DFT results

La4Ru2MnFeSi4 (I-42m) by GGA-PBEsol (remark: doubtful: it includes the strain energy of another functional's geometry) -> energy of mixing ΔE<sub>mix</sub> (reference states: La<sub>2</sub>RuFeSi<sub>2</sub> and La<sub>2</sub>RuMnSi<sub>2</sub>, both in space group P-4m2) 3.792 meV per atom